Crystal & Method & Result \\
\hline
H-transfer step from adsorbed NH3 to the Mo(110) surface, NH3* → NH2* + H* & rev-vdW-DF2 & length of the breaking N-H bond in the transition state 1.33 Å; imaginary frequency of the transition state (magnitude, rigid slab) 1286 cm-1; transition-state net Bader charge of the adsorbate -0.31 e; zero-point energy correction to the forward activation energy -0.18 eV \\
reaction NH3* + F* → NH2* + HF* on Si-terminated NbSi2(10-12) & rev-vdW-DF2 & length of the breaking N-H bond in the transition state 1.66 Å; d(H–F) at the transition state for the incipient bond 1.00 Å; imaginary frequency of the transition state (magnitude, rigid slab) 95 cm-1; transition-state net Bader charge of the adsorbate -0.78 e; zero-point energy correction to the forward activation energy -0.09 eV \\
conversion of Ta(NH3)F* to Ta(NH2)(HF)* on N-terminated ε-TaN(10-11) & rev-vdW-DF2 & length of the breaking N-H bond in the transition state 2.60 Å; d(F–H) at the transition state for the incipient bond 0.95 Å; imaginary frequency of the transition state (magnitude, rigid slab) 341 cm-1; transition-state net Bader charge of the adsorbate 0.81 e; zero-point energy correction to the forward activation energy -0.14 eV \\
hydrogen transfer from adsorbed CH2NH2 to the Si-terminated HfSi(210) surface (b < c < a setting) to form adsorbed CH2NH & rev-vdW-DF2 & length of the breaking N-H bond in the transition state 1.49 Å; imaginary frequency of the transition state (magnitude, rigid slab) 1223 cm-1; transition-state net Bader charge of the adsorbate -1.06 e; zero-point energy correction to the forward activation energy -0.19 eV \\